TeCl$_{4}$ [I4$_{1}$/amd] / r²SCAN+rVV10 / energy of formation -0.6 eV per atom [measured: TeCl4 (C2/c): formation enthalpy -323.8 kJ/mol (298.15 K)]
ZrSe$_{3}$ [P2$_{1}$/m] / r²SCAN+rVV10 / static permittivity 12
Ti$_{3}$Nb$_{3}$HgIn [P4mm] / isotropic Eliashberg theory in PBEsol / superconducting temperature by isotropic Eliashberg theory 0.5 K
TiTa$_{2}$O$_{7}$ [Cm] / HSE06 / theoretical least direct gap 4.11 eV
ZnS [P4$_{2}$/mnm] / HSE06 / net moment 0.0 μB per atom
Ba$_{3}$AsN [P6$_{3}$/m] / r²SCAN+rVV10 / energy of formation -1.1 eV per atom
BaGaH$_{5}$ [F$\bar{4}$3m] / r²SCAN / theoretical band gap 3.1 eV
Ta$_{2}$NbS$_{3}$Cl$_{3}$ [P3m1] / vdW-DF-cx / net moment 0.0 μB per atom
Ba$_{3}$BN$_{2}$I$_{3}$ [P2$_{1}$/m] / r²SCAN+rVV10 / energy of formation -1.7 eV per atom
Be(OH)2 [P-3m1] / HSE06 / theoretical band gap 6.6 eV
Na2ZrSe3 [C2/m] / r²SCAN+rVV10 / density 4.40 g/cm³ / energy above competing phases -81 meV/atom / cohesive energy 4.27 eV/atom
LiZnGa [P63/mmc] / r²SCAN / volume 16 Å³ per atom
LiCaN [Pnma] / r²SCAN, averaged at 300 K / mean hole mass 2.77 mₑ
AcBiTe [P21/m] / r²SCAN+rVV10 / net moment 0.0 μB per atom
LiBiOBr$_{2}$ [P4/nmm] / rev-vdW-DF2 / volume 22 Å³ per atom
SrTlIn$_{2}$ [P4/mmm] / r²SCAN+rVV10 / volume 28 Å³ per atom
PaPt4Ge12 [Im-3] / r²SCAN / energy of formation -0.3 eV per atom
ThO$_{2}$ [Fm$\bar{3}$m] / r²SCAN / theoretical Kane energy of the transition across the least direct gap 0.01 eV
Cs2CdZrSe4 [Fddd] / r²SCAN / energy of formation -1.3 eV per atom
Os$_{2}$AgAu$_{2}$Al$_{3}$ [P4/mmm] / GGA-PBEsol / resistivity at 300 K 12 μΩ cm
LiSrNi$_{2}$N$_{2}$ [Amm2] / r²SCAN+rVV10 / net moment 0.0 μB per atom
RbHgScSe$_{3}$ [C2/m] / HSE06 / theoretical band gap 2.3 eV
Cs3AgGe4 [Pmmn], temperature: 300 / Boltzmann equation in PET-MAD, on a structure that the potential relaxed and DFT didn't / mean lattice thermal conductivity at 300 K by the Boltzmann equation in a learned potential 0.28 W/(m K) / lattice thermal conductivity in its best direction at 300 K by the Boltzmann equation in a learned potential 0.34 W/(m K) / lattice thermal conductivity in its worst direction at 300 K by the Boltzmann equation in a learned potential 0.24 W/(m K) / ratio of the best direction's lattice thermal conductivity to the worst's at 300 K by the Boltzmann equation in a learned potential 1.41 / mean lattice thermal conductivity with one isotope of each element at 300 K by the Boltzmann equation in a learned potential 0.28 W/(m K) / mean width of the phonons, as a share of their frequency, at 300 K by the Boltzmann equation in a learned potential 7.5 %
AlSbO$_{4}$ [P2/c] / DD-r²SCANH with spin-orbit coupling / theoretical band gap 5.7 eV
CaMnHgP$_{2}$ [P2$_{1}$/m] / r²SCAN+rVV10 / energy of formation -0.7 eV per atom
HgTeO$_{3}$ [P2$_{1}$] / r²SCAN+rVV10 / density 7.89 g/cm³ / energy above competing phases 52 meV/atom / cohesive energy 3.19 eV/atom [measured: HgTeO3 (phase not stated): density 7.66 g/cm³]
Hf$_{2}$BiH$_{2}$ [P$\bar{3}$m1] / rev-vdW-DF2 / density 12.71 g/cm³ / states at Fermi level 0.622 per eV per atom
AcOBr [P4/nmm] / GGA-PBEsol / density 7.94 g/cm³ [measured: density 7.9 g/cm³ (tetragonal, 298 K)]
La2W3O12 [C2/c] / r²SCAN / static permittivity 11
Ba$_{2}$ReO$_{5}$(CN) [P4mm] / r²SCAN+rVV10 / net moment 0.0 μB per atom
RbSn$_{2}$Sb$_{2}$ [R$\bar{3}$m] / r²SCAN+rVV10 / share of sunlight that a flat surface absorbs 57 % / plasmonic quality −ε1/ε2 at 633 nm 0.00 / reflectance at 633 nm 41 %
Ta$_{2}$BSe$_{2}$ [P$\bar{3}$m1] / optB86b-vdW / energy above competing phases 5 meV/atom / states at Fermi level 0.38 per eV per atom